Computed values

Within GGA-PBEsol, a (010)-oriented surface of SnTa₂O₆ (space group C2/m) (5.8 Å film) is found to have an ionization energy of 5.8 eV.
Within HISS, Ti4AlGeN2 (space group P-6m2) is found to have a density of states within about 0.2 eV of the Fermi level of 0.330 states/eV per atom.
Within GGA-PBEsol, Mn₂Se₃ (space group R3̄) is found to have a density of 6.490 g/cm³, a mean distance to the nearest neighbour of 2.453 Å, a lattice constant a of 6.117 Å, a lattice constant c of 16.43 Å and a mean distance from Mn to its 6 nearest neighbours of 2.470 Å.
Within HSE, a (101̄0)-oriented surface of AlZn₂PdY₄ (space group R3̄m) (5.7 Å film) is found to have a density of states within about 0.2 eV of the Fermi level of 0.541 states/eV per atom.
Within GGA-PBEsol, a neutral vacancy on the Se sublattice in a sheet of MoTa₂S₅Se (36-atom cell) is found to have a density of states within about 0.4 eV of the Fermi level of 0.463 states/eV per atom.
A neutral Si vacancy (8-fold site) in BaPd6Si4 (space group P-6m2) (33-atom cell) was studied in r²SCAN, where its mean outward shift of the defect site's first shell of neighbours equals 0.070 Å and its largest shift of a host atom equals 0.240 Å.
N incorporated on the O sublattice (site 1 of 2) in Nb₂SrKO₆ (space group Cmmm) (1 in 18) was studied in AM05 (remark: doubtful: it includes the strain energy of another functional's geometry), where its substitution energy equals 3.0 eV.
IrFe₅ (space group P4/mmm) was studied in r2SCAN+rVV10, where its formation energy equals -0.1 eV/atom.